With DFT (r2SCAN), we obtain for Sr2AuF6 (space group Cmce) a nearest neighbours (Au–F) of 2.11 Å and a nearest neighbours (Sr–F) of 2.48 Å.

With DFT (r2SCAN), we obtain for Ag2Al (space group P21/m) a nearest neighbours (Ag–Al) of 2.73 Å.

Calculations on Hf3Nb2Ge3 (space group P63/mcm) with DFT (r2SCAN) yield a nearest neighbours (Hf–Ge) of 2.70 Å and a nearest neighbours (Nb–Nb) of 2.70 Å.

Calculations on DyPtSi (space group Pnma) with DFT (r2SCAN) yield a nearest neighbours (Pt–Si) of 2.49 Å and a nearest neighbours (Dy–Si) of 2.96 Å.

Calculations on Na2AuNpO6 (space group C2/m) with DFT (r2SCAN) yield a nearest neighbours (Np–O) of 1.83 Å, a nearest neighbours (Au–O) of 1.98 Å and a nearest neighbours (Na–O) of 2.28 Å.

With DFT (r2SCAN), we obtain for InTa2S6 (space group P-3m1) a nearest neighbours (Ta–S) of 2.41 Å and a nearest neighbours (In–S) of 2.63 Å.

With r2SCAN+rVV10, we obtain for C7H9N (space group P43) a nearest neighbours (H–N) of 1.02 Å, a nearest neighbours (C–H) of 1.08 Å and a nearest neighbours (C–C) of 1.39 Å.

With r2SCAN+rVV10, we obtain for CuZnI3 (space group P-1) a nearest neighbours (Cu–Cu) of 2.53 Å, a nearest neighbours (Cu–I) of 2.60 Å and a nearest neighbours (Zn–I) of 2.63 Å.

Calculations on RbKRuO4 (space group P21/m) with DFT (r2SCAN) yield a nearest neighbours (Ru–O) of 1.77 Å, a nearest neighbours (K–O) of 2.66 Å and a nearest neighbours (Rb–O) of 2.90 Å.

With DFT (r2SCAN), we obtain for HfTiPd (space group I4mm) a nearest neighbours (Ti–Pd) of 2.75 Å and a nearest neighbours (Hf–Pd) of 2.87 Å.

With r2SCAN+U, we obtain for TmNi2SbO6 (space group R3) a nearest neighbours (Sb–O) of 1.98 Å, a nearest neighbours (Ni–O) of 2.03 Å and a nearest neighbours (Tm–O) of 2.15 Å.

With DFT (r2SCAN), we obtain for Nb3Ni (space group Cmmm) a nearest neighbours (Nb–Ni) of 2.59 Å and a nearest neighbours (Nb–Nb) of 2.75 Å.

With r2SCAN+U+rVV10, we obtain for TlMnBr6 (space group C2/m) a nearest neighbours (Mn–Br) of 2.48 Å and a nearest neighbours (Tl–Br) of 2.66 Å.

With r2SCAN+rVV10, we obtain for Sc2GeAt2 (space group R-3m) a nearest neighbours (Sc–Ge) of 2.74 Å and a nearest neighbours (Sc–At) of 3.08 Å.

Calculations on Eu6CrSi2S14 (space group P3) with DFT (r2SCAN) yield a nearest neighbours (Si–S) of 2.09 Å, a nearest neighbours (Cr–S) of 2.43 Å and a nearest neighbours (Eu–S) of 2.79 Å.

With DFT (r2SCAN), we obtain for NiRhZnGa (space group Pmmm) a nearest neighbours (Ni–Zn) of 2.54 Å and a nearest neighbours (Rh–Ga) of 2.54 Å.

With r2SCAN+U, we obtain for ThU8O18 (space group P-1) a nearest neighbours (U–O) of 2.27 Å and a nearest neighbours (Th–O) of 2.38 Å.

Calculations on C8H8ClN3O5Ru (space group P-1) with r2SCAN+rVV10 yield a nearest neighbours (O–H) of 1.01 Å, a nearest neighbours (N–H) of 1.02 Å, a nearest neighbours (C–H) of 1.08 Å, a nearest neighbours (C–O) of 1.14 Å, a nearest neighbours (C–N) of 1.29 Å and a nearest neighbours (Ru–C) of 1.85 Å.

With DFT (r2SCAN), we obtain for Mn2Pd5As (space group Pbam) a nearest neighbours (Pd–As) of 2.57 Å and a nearest neighbours (Mn–Pd) of 2.67 Å.

Calculations on Li5Ni3Mn2O10 (space group P-1) with r2SCAN+U yield a nearest neighbours (Mn–O) of 1.85 Å, a nearest neighbours (Ni–O) of 1.92 Å and a nearest neighbours (Li–O) of 1.99 Å.

Calculations on MnV3S6 (space group P6322) with DFT (r2SCAN) yield a nearest neighbours (V–S) of 2.37 Å and a nearest neighbours (Mn–S) of 2.49 Å.

Calculations on Sc3Au2Zn (space group P4/mmm) with DFT (r2SCAN) yield a nearest neighbours (Sc–Au) of 2.89 Å and a nearest neighbours (Sc–Zn) of 2.90 Å.

Calculations on Ga2Te2S (space group Imm2) with r2SCAN+rVV10 yield a nearest neighbours (Ga–S) of 2.23 Å and a nearest neighbours (Ga–Te) of 2.63 Å.

Calculations on Zr10GeSb6 (space group P-31m) with DFT (r2SCAN) yield a nearest neighbours (Zr–Ge) of 2.69 Å, a nearest neighbours (Zr–Zr) of 2.92 Å and a nearest neighbours (Zr–Sb) of 2.94 Å.

With r2SCAN+rVV10, we obtain for Li(N2H4)(BH4) (space group Cc) a nearest neighbours (N–H) of 1.02 Å, a nearest neighbours (B–H) of 1.21 Å and a nearest neighbours (Li–H) of 1.96 Å.

With DFT (r2SCAN), we obtain for La2PdPt3Al4 (space group P-4m2) a nearest neighbours (Pt–Al) of 2.50 Å, a nearest neighbours (Pd–Al) of 2.52 Å and a nearest neighbours (La–Pt) of 3.32 Å.

With r2SCAN+rVV10, we obtain for K3Ce2HgS6 (space group C2/m) a nearest neighbours (Hg–S) of 2.55 Å, a nearest neighbours (Ce–S) of 2.73 Å and a nearest neighbours (K–S) of 3.11 Å.

Calculations on CaZnPb (space group P63mc) with DFT (r2SCAN) yield a nearest neighbours (Zn–Pb) of 2.83 Å and a nearest neighbours (Ca–Zn) of 3.08 Å.

Calculations on Sc3Fe (space group Immm) with DFT (r2SCAN) yield a nearest neighbours (Sc–Fe) of 2.61 Å.

With DFT (r2SCAN), we obtain for MnFe3S4 (space group P-43m) a nearest neighbours (Mn–S) of 2.29 Å and a nearest neighbours (Fe–S) of 2.33 Å.

With r2SCAN+rVV10, we obtain for CsGaSnTe3 (space group Cmcm) a nearest neighbours (Ga–Te) of 2.61 Å, a nearest neighbours (Sn–Te) of 3.08 Å and a nearest neighbours (Cs–Te) of 3.85 Å.

Calculations on CoNi2Sb6 (space group P-31m) with DFT (r2SCAN) yield a nearest neighbours (Ni–Sb) of 2.52 Å and a nearest neighbours (Co–Sb) of 2.54 Å.